First-principles data

- otherwise H-passivated (110) surface of Si, band of the torsion of SiH bonded to Si (mixed with the bend of H bonded to two Si; one mode per cell) at the reacting site after the step SiH2CH3* → SiH* + CH4(g) (at two bonded surface atoms (Si-SiH2CH3 and Si-H)), cell area 1.3 nm²: rev-vdW-DF2 (remark: not checked against measurements; the product may have lower forms) IR intensity per cell with the field normal to the surface 1.9 km/mol